r2SCAN gives Cu on Ga's site next to interstitial Li in zinc-blende GaAs (space group F-43m) (charge -1, atom: Cu with 4 As at 2.32 to 2.42 Å and 1 Li at 2.38 Å, part of the defect) a Bader charge of Cu (ground state) of 0.12 e.